compound; system; method; remark; ⁶⁷Zn quadrupolar coupling constant C_Q [MHz]
underdense amorphous InGaZnO4 of density 5.53 g/cm³; "Zn atom (bonded to 4 O; 3.28 Å from the defect) at an O vacancy (charge 0; the missing O was bonded to 1 Ga and 2 Zn; nearest metals Zn at 1.7 Å, Ga at 1.9 Å, Zn at 2.5 Å, Zn at 3.3 Å and Ga at 3.8 Å)"; HSE06 on r2SCAN geometries; "such values missed their lab check; a learned potential made the glass; it may ionize in a larger cell"; 30.6